Simulation summary

Stillinger-Weber (force field) run on W2MoS6, ultrathin sheet, +1.2% uniaxial strain along the shortest lattice vector finished: elastic strain energy = 1.430 meV per atom, uniaxial membrane stress (negative in compression) = 1.342 N/m